{"formula": "Ga₄SbAs₃", "sg": "Cm", "case": "+1.5% uniaxial strain along [001]", "xc": "B3LYP", "calculated lowest direct band-gap energy E_dir [eV]": 0.646, "experimental value": "GaAs0.75Sb0.25 (alloy, F-43m): band gap 1.08 eV (film, 300 K, photoemission)"}
{"formula": "HgAuTa₄C₂", "sg": "P-6m2", "xc": "PET-OMAD-S (machine-learned potential)", "remark": "without LO-TO splitting", "highest Γ-point phonon frequency [1/cm]": 699}
{"formula": "Al₂Mg₃S₆", "sg": "R3", "xc": "r²SCAN", "V/N [Å3/atom]": 22.9}
{"formula": "Bi₂Fr₉Sb", "sg": "Immm", "case": "-0.75% biaxial strain in the (010) plane", "xc": "HSE06", "calculated energy gap [eV]": 0.18}
{"formula": "Mg2MnN3", "sg": "P-1", "xc": "BEEF-vdW", "magnetic moment per atom [Bohr magnetons per atom]": 0.00}
{"formula": "CuAu₂CoGe₂", "sg": "C2/m", "case": "on the lattice of CoAu2CuSn2", "xc": "SOGGA", "magnetic moment per atom [Bohr magnetons per atom]": 0.00}
{"formula": "Ga₂Ti₆S", "sg": "Fm-3m", "xc": "HISS+SOC", "remark": "doubtful: the gap is so narrow that the bands may be crossed or inverted", "calculated energy gap [eV]": 0.03}
{"formula": "ReTa₄Te₁₀", "sg": "Cm", "case": "+1% biaxial strain in the (001) plane", "xc": "r2SCAN+rVV10", "cell length a [Å]": 20.44, "unit-cell edge length b [Å]": 3.690, "c [Å]": 10.88, "D_calc [g/cm3]": 8.899, "average nearest-neighbor distance [Å]": 2.754, "shortest bond length from Re to its first coordination sphere [Å]": 2.692}